First-principles data

Calculations on conduction electrons in Bi1 Ca1 Cu1 S3 [P2_1/m] with HSE06 with spin–orbit coupling yield an absolute Seebeck coefficient S(T = 300 K) at doping level N = 1e+18 cm⁻³ of -504 μV/K, an absolute Seebeck coefficient S(T = 300 K) at doping level N = 1e+19 cm⁻³ of -307 μV/K, an absolute Seebeck coefficient S(T = 300 K) at doping level N = 1e+20 cm⁻³ of -122 μV/K and an absolute Seebeck coefficient S(T = 300 K) at doping level N = 1e+21 cm⁻³ of -23 μV/K. Calculations on holes in Al1 Ga1 O3 [R32] with r2SCAN with spin–orbit coupling yield an absolute Seebeck coefficient S(T = 300 K) at doping level N = 1e+18 cm⁻³ of 745 μV/K, an absolute Seebeck coefficient S(T = 300 K) at doping level N = 1e+19 cm⁻³ of 547 μV/K, an absolute Seebeck coefficient S(T = 300 K) at doping level N = 1e+20 cm⁻³ of 350 μV/K and an absolute Seebeck coefficient S(T = 300 K) at doping level N = 1e+21 cm⁻³ of 165 μV/K.